{"formula": "MnPd4Ag", "sg": "Pmmm", "xc": "r²SCAN", "volume [A^3/atom]": 15}
{"formula": "C8H20S2Si2", "sg": "P-1", "xc": "HSE", "theoretical minimum direct energy gap [eV]": 5.40, "theoretical band gap with SOC [eV]": 5.33}
{"formula": "K2HgCl2F2", "sg": "Pbam", "xc": "r²SCAN", "Cl quadrupolar coupling magnitude [MHz]": 15.8, "position of the highest-frequency peak in the chlorine NQR spectrum [MHz]": 7.92, "main component Vzz of the EFG tensor at F [×10²¹ V/m²]": 5.90, "(Vxx − Vyy)/Vzz at the F site": 0.00}
{"formula": "Na2O9S2V", "sg": "P212121", "xc": "r2SCAN+U", "volume [A^3/atom]": 13}
{"formula": "CrP2RbS6Se", "sg": "C2", "xc": "r2SCAN+rVV10", "enthalpy of formation [eV/atom]": -0.7}
{"formula": "K2NiP2O6", "sg": "R-3m", "xc": "r2SCAN+U", "magnetic moment [Bohr magnetons per atom]": 0.0}
{"formula": "AlLa2Zn", "sg": "Fm-3m", "xc": "r²SCAN", "real relative permittivity (n² − k²) at 633 nm": -1.6, "ε″(633 nm)": 24}
{"formula": "Ga2AlSb3", "sg": "I-4m2", "xc": "r2SCAN+rVV10", "electron DOS mass mde [mₑ]": 0.11, "effective DOS Nc (T = 300 K) [cm^-3]": 9.7e+17, "energy separation to the next conduction band [eV]": 0.23, "hole effective mass [mₑ]": 0.31, "density-of-states mass md* for holes [mₑ]": 0.98, "valence band effective density of states Nv at room temperature [cm^-3]": 2.4e+19}
{"formula": "IrLaPdSn2", "sg": "P21/m", "xc": "r²SCAN", "stiffness matrix element C46 [GPa]": -11.8}
{"formula": "AuP3", "sg": "Pmmn", "xc": "r²SCAN", "average Bader volume of Au [Å³]": 23.7, "average Bader volume of P [Å³]": 18.0}
{"formula": "CoIrTaZn", "sg": "F-43m", "xc": "r²SCAN", "volume [A^3/atom]": 14}
{"formula": "Ag4BaCa2", "sg": "Immm", "xc": "r²SCAN", "volume [A^3/atom]": 28}
{"formula": "As4ClCuS3", "sg": "Pbcm", "xc": "r2SCAN+rVV10", "shear modulus G [GPa]": 9.8, "Young's modulus [GPa]": 24.7, "Poisson's ratio σ": 0.25, "ρ [g/cm^3]": 3.81, "bulk modulus [GPa]": 16.5, "universal elastic anisotropy (AU)": 0.33}
{"formula": "Sr2MgPd3Zn4", "sg": "P-4m2", "xc": "r²SCAN", "Pd 4d electron count per atom (filled states)": 9.7, "normalized first moment of the occupied Pd 4d projected density of states about EF [eV]": -3.03, "Zn 3d electron count per atom (filled states)": 10, "normalized first moment of the occupied Zn 3d projected density of states about EF [eV]": -7.38}
{"formula": "PdPt2Rh", "sg": "P4/mmm", "xc": "r²SCAN", "density of states at the Fermi level with spin-orbit coupling [per eV per atom]": 1.26}
{"formula": "K4O5Se2V2", "sg": "C2/m", "xc": "r²SCAN", "electron band mass [mₑ]": 2.30}
{"formula": "wurtzite GeSi", "sg": "P63mc", "xc": "r²SCAN", "B/G": 1.32, "longitudinal wave speed cL [km s⁻¹]": 6.56, "shear wave velocity [km s⁻¹]": 4.03, "mean sound speed [km s⁻¹]": 4.44, "θ_Debye [K]": 477, "minimum lattice thermal conductivity [W m-1 K-1]": 1.1}
{"formula": "F8H2PbPu", "sg": "C2/m", "xc": "r²SCAN", "electron DOS mass mde [mₑ]": 20, "effective DOS Nc (T = 300 K) [cm^-3]": 2.3e+21, "energy separation to the next conduction band of the same spin [eV]": 0.00, "energy distance to the bottom of the conduction band of opposite spin [eV]": 1.03, "hole effective mass [mₑ]": 4.2, "density-of-states mass md* for holes [mₑ]": 6.2}
{"formula": "CuIn2Sr", "sg": "Cmcm", "xc": "r²SCAN", "average Bader volume of Sr [Å³]": 20.7, "average Bader volume of Cu [Å³]": 19.4, "average Bader volume of In [Å³]": 29.2}
{"formula": "Br6In2U", "sg": "P21/c", "xc": "r2SCAN+U", "magnetization [T]": 0.069}
{"formula": "BiLu3O3", "sg": "C2/m", "xc": "GW (G₀W₀@HSE06)", "theoretical minimum direct energy gap [eV]": 1.25, "quasiparticle renormalization factor Z at the VBM": 0.79, "CBM quasiparticle weight Z": 0.78, "theoretical band gap with SOC [eV]": 0.83, "theoretical Eg^dir (with SOC) [eV]": 1.18}
{"formula": "O4PbU", "sg": "Pbcm", "xc": "HSE", "theoretical E_gap [eV]": 3.1}
{"formula": "FeO6Sr2Zr", "sg": "P4/mmm", "xc": "r2SCAN+U", "real relative permittivity (n² − k²) at 633 nm": 4.3, "ε″(633 nm)": 1.8}
{"formula": "Al2NbV", "sg": "I4/mmm", "xc": "r²SCAN", "ωp [eV]": 4.27, "root-mean-square Fermi velocity [×10⁵ m/s]": 4.94, "λ × ρ0 [×10⁻¹⁶ Ω m²]": 14.3, "minimum plasma frequency [eV]": 3.31, "largest intraband plasma frequency [eV]": 5.73, "resistivity scaling figure of merit ρλ for the best axis [×10⁻¹⁶ Ω m²]": 8.93}